Computed values

Formula & Symmetry & Case & Method & Remark & Result \\
\hline
monoclinic Ca$_{4}$O$_{9}$Ta$_{2}$ & P2$_{1}$/c, monoclinic & V$_{Ta}$, 4e (0.17, 0.51, 0.34), under optimal growth conditions for forming this defect & r²SCAN with HSE06 band edges & - & midgap formation energy 4.22 eV \\
cubic FeSbV & F-43m, cubic & (100) face, terminated by a half-occupied layer of Fe, with VSb beneath & r2SCAN & - & site-projected magnetic moment of the outermost Fe atoms 2.61 μB; site-projected magnetic moment of the outermost V atoms 2.07 μB \\
tetragonal Pt$_{11}$Zr$_{9}$ & I4/m, tetragonal & (100) face, ZrPt$_{3}$-terminated, with Zr beneath & r2SCAN & - & workfunction 4.05 eV \\
tetragonal GaMoTaTi & P4mm, tetragonal & (001) face, Ti-terminated, with Mo beneath and, on the other side, Ga-terminated, with Ta beneath & r2SCAN & - & mean E$_{surf}$ 1.90 J/m2; mean tensile surface stress τ (in-plane average) 2.9 N/m \\
zircon-type yttrium chromate(V) & - & (100) face, O-terminated, with YCrO$_{2}$ beneath & r2SCAN & - & scalar surface stress ½ Tr f (positive if tensile) 1.3 N/m \\
novgorodovaite (Ca$_{2}$(C$_{2}$O$_{4}$)Cl$_{2}$·2H$_{2}$O) & - & S$_{O}$, 8j, frac. coords. 0.11 0.32 0.99 & HSE06 & - & transition level ε(2+/+) measured from the VBM 0.95 eV; transition level ε(2+/+) measured down from the CBM 4.30 eV; transition level ε(+/0) measured from the VBM 1.20 eV; donor ionization energy (+/0) 4.05 eV \\
KSb2(PO4)(SO4)2 & P-1 & (001) surface, ending in O over S, 2 O, O and K & r2SCAN & - & vertical relaxation of surface oxygen (negative towards the centre of the slab) -0.03 angstrom \\
1T-zirconium disulfide & - & F$_{S}$ & HSE06 & further charges may be stable & transition level ε(+/0) measured from the VBM 1.69 eV; donor ionization energy (+/0) 0.02 eV \\
orthorhombic CaO$_{4}$Sn$_{2}$ & Imma, orthorhombic & (011) face, terminated by a half-occupied layer of Ca, with Sn beneath, from the bulk band edges & HSE06 & - & E$_{vac}$ − E$_{VBM}$ 3.62 eV \\
diamond-cubic carbon & - & nitrogen interstitial migration, net charge 0, unpaired electrons: 1 & CCSD(T) embedded in RPA+ & The program warned of lost_moment & 3D migration barrier 1.85 eV \\
orthorhombic Ca$_{3}$Ni$_{2}$O$_{7}$ & Cmc2$_{1}$, orthorhombic & - & r²SCAN+U & - & Ni atomic magnetic moment μ(Ni) 0.61 μB \\
orthorhombic PtRb$_{2}$S$_{2}$ & Immm, orthorhombic & (010) face, S-terminated, with Rb$_{2}$Pt beneath, from the bulk band edges & r²SCAN+rVV10 & - & CBM depth below vacuum 3.06 eV \\